## CuPt-ordered AsIn2Sb, (0001)-plane biaxial strain: -1.2%
GGA-PBEsol results
energy relative to the unstrained cell: 2.795 meV/atom
mean in-plane stress, positive in tension: -1.211 GPa

## rhombohedral Si7Sn in R3, (11-20)-plane biaxial strain: -3%
GFN1-xTB (tight binding) results
energy relative to the unstrained cell: 19.53 meV/atom
mean in-plane stress, positive in tension: -5.158 GPa

## rhombohedral FeMn3Si4 in R3, +3% [1-100]/[11-20] shear strain
PET-OMat-S (machine-learned potential) results
energy relative to the unstrained cell: 4.162 meV/atom
shear stress: 3.941 GPa

## cubic SrTiO3 in Pm-3m, +0.5% biaxial strain in the (001) plane
rigid-ion Morse (force field) results
energy relative to the unstrained cell: 0.474 meV/atom
mean in-plane stress, positive in tension: 1.250 GPa

## monoclinic F2OSn2 in C2/m, uniaxially strained by -2.25% along [001]
rev-vdW-DF2 results
energy relative to the unstrained cell: 1.010 meV/atom
uniaxial stress, positive in tension: -0.681 GPa

## Li2SbNbO6 in R-3, -1% uniaxial strain along [11-20]
PET-OMat-S (machine-learned potential) results
energy relative to the unstrained cell: 0.700 meV/atom
uniaxial stress, positive in tension: -2.033 GPa

## wurtzite gallium monophosphide, +3.6% [11-20]/[0001] shear strain
GGA-PBE results
energy relative to the unstrained cell: 3.508 meV/atom
shear stress: 1.498 GPa

## SiO2 in I-4, -0.75% biaxial strain in the (110) plane
Tersoff (force field) results
energy relative to the unstrained cell: 0.520 meV/atom
mean in-plane stress, positive in tension: -0.659 GPa

## monoclinic CdO2Zn in Cm, (001)-plane biaxial strain: -3%
PET-OMat-S+D3(BJ) (machine-learned potential) results
energy relative to the unstrained cell: 9.467 meV/atom
mean in-plane stress, positive in tension: -3.634 GPa

## SrHfCu10 in P6/mmm, -0.75% biaxial strain in the (10-10) plane
SevenNet-l3i5 (machine-learned potential) results
energy relative to the unstrained cell: 0.800 meV/atom
mean in-plane stress, positive in tension: -1.199 GPa

## trigonal MgO2Zn in P3m1, (0001)-plane biaxial strain: +1%
PET-OMat-S (machine-learned potential) results
energy relative to the unstrained cell: 1.457 meV/atom
mean in-plane stress, positive in tension: 1.875 GPa

## AlAsS2Se2 in P-4, -2% uniaxial strain along [110]
PBE+D3(BJ) results
energy relative to the unstrained cell: 0.269 meV/atom
uniaxial stress, positive in tension: -0.153 GPa

## HfTi2V2N5 in Immm, +4.5% shear strain between [100] and [001]
SevenNet-l3i5 (machine-learned potential) results
energy relative to the unstrained cell: 8.534 meV/atom
shear stress: 6.334 GPa

## CSi7 in Cm, +0.75% biaxial strain in the (001) plane
PET-OMat-S (machine-learned potential) results
energy relative to the unstrained cell: 1.277 meV/atom
mean in-plane stress, positive in tension: 1.520 GPa

## monoclinic Hf3N4Ti in P2_1/m, (100)-plane biaxial strain: -2.4%
PET-OMat-S (machine-learned potential) results
energy relative to the unstrained cell: 20.34 meV/atom
mean in-plane stress, positive in tension: -12.60 GPa

## In2BiBr in Imm2, +0.75% biaxial strain in the (001) plane
PET-OMat-S (machine-learned potential) results
remark: doubtful: it relaxed to a cell whose proportions differ from the given one's by over 8%
energy relative to the unstrained cell: 0.639 meV/atom
mean in-plane stress, positive in tension: 0.411 GPa

## tetragonal BLaNNi in P4/nmm, (100)-plane biaxial strain: -1.5%
PET-MAD-S 1.6 (machine-learned potential) results
energy relative to the unstrained cell: 3.701 meV/atom
mean in-plane stress, positive in tension: -3.172 GPa

## kyanite (Al2SiO5) in P-1, +3% uniaxial strain along [001]
r²SCAN results
remark: doubtful
energy relative to the unstrained cell: 7.735 meV/atom

## Ga2SSe, free-standing 2D crystal, biaxial in-plane strain ε = +4.5%
GGA-PBE results
energy relative to the unstrained cell: 30.60 meV/atom
mean in-plane stress, positive in tension: 3.337 N/m

## rhombohedral scandium orthoaluminate in R3c, ε_biax = +3% in the (0001) plane, all other strains zero
SevenNet-0 (machine-learned potential) results
energy relative to the unstrained cell: 27.40 meV/atom
mean in-plane stress, positive in tension: 13.75 GPa

## orthorhombic NbO8Ti3 in C222, (001)-plane biaxial strain: +0.5%
MACE-MPA-0 (machine-learned potential) results
energy relative to the unstrained cell: 0.346 meV/atom
mean in-plane stress, positive in tension: 0.892 GPa

## gamma-NOTa, uniaxially strained by +0.8% along [100]
GGA-PBEsol results
energy relative to the unstrained cell: 0.628 meV/atom
uniaxial stress, positive in tension: 2.017 GPa

## monoclinic Nb2O8TiV in Cm, uniaxially strained by +1.5% along [010]
MACE-MPA-0 (machine-learned potential) results
energy relative to the unstrained cell: 1.442 meV/atom
uniaxial stress, positive in tension: 2.285 GPa

## monoclinic B3Co4 in C2/c, ε_biax = +3% in the (100) plane, all other strains zero
MACE-MPA-0 (machine-learned potential) results
energy relative to the unstrained cell: 23.17 meV/atom
mean in-plane stress, positive in tension: 13.59 GPa